DFT results

Calculations on AgCu2Al6 (#10) with MS2 yield a D(E) averaged from about 0.2 eV below to about 0.2 eV above EF of 0.261 states/eV per atom. Calculations on ZnGa2Se4 (#40) with PBEsol yield an a-axis length of 7.781 angstrom, a lattice constant b of 7.770 angstrom, a cell parameter along the c axis of 10.89 angstrom, a ρ of 5.251 g/cm^3, an average nearest-neighbour interatomic distance of 2.405 angstrom and a shortest center-to-vertex distance in the Se coordination polyhedron of 2.366 angstrom. Experimentally, ZnGa2Se4 (phase not stated) has a density of 5.21 g/cm³ (structure assignment uncertain).